With an optimally tuned hybrid (PBE-based, with a spin-orbit correction), we obtain for KTaCl6 (space group I-4) a calculated excess of the least direct gap over the band gap, by the optimally tuned hybrid of 0.00 eV.

Calculations on potassium cadmium trichloride (KCdCl3) (space group No. 62) with an optimally tuned hybrid (PBE-based, with a spin-orbit correction) yield a calculated excess of the least direct gap over the band gap, by the optimally tuned hybrid of 0.15 eV.

With an optimally tuned hybrid (PBE-based), we obtain for boron oxide-II a calculated excess of the least direct gap over the band gap, by the optimally tuned hybrid of 0.22 eV, a tuned share of exact exchange at short range of 37.9 % and a spread of the Wannier function that it's tuned on of 0.77 Å².

Calculations on NaTl2InF6 (space group No. 225) with an optimally tuned hybrid (PBE-based, with a spin-orbit correction) yield a calculated excess of the least direct gap over the band gap, by the optimally tuned hybrid of 0.00 eV.

With an optimally tuned hybrid (PBE-based, with a spin-orbit correction), we obtain for SnP2Se6 (space group No. 146) a calculated excess of the least direct gap over the band gap, by the optimally tuned hybrid of 0.15 eV.

Calculations on Cu3PS4 (space group Pmn21) with an optimally tuned hybrid (PBE-based, with a spin-orbit correction) yield a calculated excess of the least direct gap over the band gap, by the optimally tuned hybrid of 0.08 eV.

Calculations on Li3Al2(PO4)3 (space group C2) with an optimally tuned hybrid (PBE-based) yield a calculated excess of the least direct gap over the band gap, by the optimally tuned hybrid of 0.09 eV, a tuned share of exact exchange at short range of 41.1 % and a spread of the Wannier function that it's tuned on of 3.10 Å².

With an optimally tuned hybrid (PBE-based), we obtain for beryllium carbonate (BeCO3) (space group No. 28) a calculated excess of the least direct gap over the band gap, by the optimally tuned hybrid of 0.23 eV, a tuned share of exact exchange at short range of 38.1 % and a spread of the Wannier function that it's tuned on of 0.83 Å².

Calculations on K2NiF4-type rubidium tetrafluorozincate (space group No. 139) with an optimally tuned hybrid (PBE-based, with a spin-orbit correction) yield a calculated excess of the least direct gap over the band gap, by the optimally tuned hybrid of 1.11 eV.

Calculations on PbHfO3 (space group R3c) with an optimally tuned hybrid (PBE-based, with a spin-orbit correction) yield a calculated excess of the least direct gap over the band gap, by the optimally tuned hybrid of 0.00 eV.

Calculations on LuOCl (space group Pmmn) with an optimally tuned hybrid (PBE-based, with a spin-orbit correction) yield a calculated excess of the least direct gap over the band gap, by the optimally tuned hybrid of 0.00 eV.

Calculations on NaLiGeF6 (space group No. 146) with an optimally tuned hybrid (PBE-based, with a spin-orbit correction) yield a calculated excess of the least direct gap over the band gap, by the optimally tuned hybrid of 0.04 eV.

With an optimally tuned hybrid (PBE-based, with a spin-orbit correction), we obtain for YLF (YLF) a calculated excess of the least direct gap over the band gap, by the optimally tuned hybrid of 0.00 eV.

Calculations on LaTh2O4N (space group R3m) with an optimally tuned hybrid (PBE-based, with a spin-orbit correction) yield a calculated excess of the least direct gap over the band gap, by the optimally tuned hybrid of 0.00 eV.

Calculations on TlSr2TaO6 (space group P21/c) with an optimally tuned hybrid (PBE-based, with a spin-orbit correction) yield a calculated excess of the least direct gap over the band gap, by the optimally tuned hybrid of 0.41 eV.

With an optimally tuned hybrid (PBE-based), we obtain for shortite Na2Ca2(CO3)3 a calculated excess of the least direct gap over the band gap, by the optimally tuned hybrid of 0.00 eV, a tuned share of exact exchange at short range of 38.2 % and a spread of the Wannier function that it's tuned on of 2.05 Å².

With an optimally tuned hybrid (PBE-based, with a spin-orbit correction), we obtain for CaSbO2Cl (space group No. 11) a calculated excess of the least direct gap over the band gap, by the optimally tuned hybrid of 0.50 eV.

With an optimally tuned hybrid (PBE-based, with a spin-orbit correction), we obtain for Cs2PbZnF6 (space group No. 225) a calculated excess of the least direct gap over the band gap, by the optimally tuned hybrid of 0.59 eV.

Calculations on Mg3TeSe2 (space group No. 160) with an optimally tuned hybrid (PBE-based, with a spin-orbit correction) yield a calculated excess of the least direct gap over the band gap, by the optimally tuned hybrid of 0.00 eV.

With an optimally tuned hybrid (PBE-based, with a spin-orbit correction), we obtain for BiB3O6 (space group C2) a calculated excess of the least direct gap over the band gap, by the optimally tuned hybrid of 0.40 eV.

Calculations on CsPaO3 (space group No. 221) with an optimally tuned hybrid (PBE-based, with a spin-orbit correction) yield a calculated excess of the least direct gap over the band gap, by the optimally tuned hybrid of 0.42 eV.

With an optimally tuned hybrid (PBE-based, with a spin-orbit correction), we obtain for rubidium cadmium bromide (RbCdBr3) (space group No. 62) a calculated excess of the least direct gap over the band gap, by the optimally tuned hybrid of 0.07 eV.

Calculations on Be2GeO4 (space group R-3) with an optimally tuned hybrid (PBE-based, with a spin-orbit correction) yield a calculated excess of the least direct gap over the band gap, by the optimally tuned hybrid of 0.00 eV.

Calculations on CsTl4F5 (space group I-4) with an optimally tuned hybrid (PBE-based, with a spin-orbit correction) yield a calculated excess of the least direct gap over the band gap, by the optimally tuned hybrid of 0.15 eV.